Computed values

crystal & method & remark & result \\
\hline
P21/m HfTe3(001) on C2/m Ga2O3(100) & r2SCAN+rVV10 & this method failed a lab check: work of separation & work of separation 0.37 J/m² \\
Zn3Ta deposited on a-HfO2 & r2SCAN with HSE06 band edges & a learned potential made the glass; doubtful & hole barrier 4.082 eV \\